Simulation summary

formula & theory & remark & thermochemical reaction threshold ΔE(0 K) [eV] \\
\hline
dissociative attachment process e + GeHBr → Br + GeH⁻ in the gas phase & ωB97M-V//ωB97X-D3(BJ) & not checked against measurements & 2.31 \\